DFT results

compound & space group & functional & result \\
\hline
ordered Zr$_{0.25}$Ti$_{0.75}$Au & P4mm, no. 99 & DFT (r2SCAN) & mean imaginary part of the interband dielectric function from 800 to 2500 nm 28 \\
Zr$_{6}$SnSb & Amm2, no. 38 & DFT (r2SCAN) & Zr-4d N(E$_{F}$) per eV per Zr atom 0.75; Sn-5s N(E$_{F}$) per eV per Sn atom 0.017; Sn-5p N(E$_{F}$) per eV per Sn atom 0.22; Sb-5s N(E$_{F}$) per eV per Sb atom 0.019; Sb-5p N(E$_{F}$) per eV per Sb atom 0.14 \\
La$_{4}$Pd$_{3}$Sb$_{8}$ & P-4m2, no. 115 & r²SCAN+rVV10 & atomic volume 26.9 Å^3/atom \\
Sc$_{6}$Rh$_{5}$Al$_{7}$ & P6$_{3}$/mcm, no. 193 & DFT (r2SCAN) & mean Bader charge on scandium atoms 1.52 e; mean Bader charge on rhodium atoms -3.29 e; mean Bader charge on aluminum atoms 1.04 e \\
Mn5Sn7 & I4mm & DFT (r2SCAN) & mean Mn Bader volume 14.3 Å3; mean Sn Bader volume 26.2 Å3 \\
Cs8HBr4Cl3 & R-3m & r²SCAN+rVV10 & CBM effective mass 0.58 m0 \\
SrMgCu2 & Pmmn & DFT (r2SCAN) & product of resistivity and electron mean free path along the least favourable axis 29.1 ×10⁻¹⁶ Ω m² \\
Ba$_{2}$FeNi$_{2}$N$_{2}$ & Cmce, no. 64 & DFT (r2SCAN) & largest sphere-integrated spin magnetic moment 2.45 Bohr magnetons; stabilization energy of the best altermagnetic state over the best competing magnetic state -23 meV per magnetic atom \\
Pt$_{2}$PTe$_{2}$ & P6$_{3}$/mmc, no. 194 & r²SCAN+rVV10 & density of states at the Fermi energy 0.51 per eV per atom \\
Ti4CuO2 & Cmcm & DFT (r2SCAN) & Ti–O nearest-neighbor distance 2.05 angstrom; Ti–Cu nearest-neighbor distance 2.49 angstrom \\
FeTlO2Br2 & Pmm2 & r²SCAN+U+rVV10 & CBM effective mass 0.51 m0 \\
Fr$_{2}$YbAgCl$_{6}$ & Fm-3m, no. 225 & r²SCAN+rVV10 & magnetization M 0.00 μB per atom \\
AgBi$_{4}$Te$_{7}$ & P-3m1, no. 164 & r²SCAN+rVV10 & ε″ (interband, 0.5 eV) 44; ε″ (interband, 0.75 eV) 15; ε″ (interband, 1 eV) 7.5; ε″ (interband, 1.25 eV) 5.8; ε″ (interband, 1.5 eV) 14; ε″ (interband, 2 eV) 49 \\
LiScBr$_{4}$ & P2/m, no. 10 & r²SCAN+rVV10 & 3d orbital population per Sc atom (occupied states) 1.5; 4p orbital population per Br atom (occupied states) 5.5; occupied Br 4p band center relative to the valence band maximum -1.64 eV \\
K$_{4}$TlCl$_{5}$ & I4/m, no. 87 & r²SCAN+rVV10 shifted to the HSE06 gap & E$_{onset}$ (direct absorption, α = 1/μm) 5.00 eV; calculated energy difference ΔE (absorption onset minus band gap) 0.02 eV; E$_{onset}$ (direct absorption, α = 10/μm) 5.00 eV; absorption coefficient at 589 nm from direct transitions 0.00 per μm; ideal solar cell efficiency for a 0.5 μm thick absorber with direct absorption only 0.0 % \\
CsCdP & P4/nmm, no. 129 & r²SCAN+rVV10 shifted to the HSE06 gap & calculated energy difference ΔE (absorption onset minus band gap) 0.71 eV; E$_{onset}$ (direct absorption, α = 10/μm) 2.74 eV; absorption coefficient at 589 nm from direct transitions 4.9 per μm; ideal solar cell efficiency for a 0.5 μm thick absorber with direct absorption only 16.3 % \\